compound & symmetry & theory & γ$_{surf}$ [J/m²] \\
\hline
Cr2 Ni8 O11(010) & No. 2 & r²SCAN+U & 2.14 \\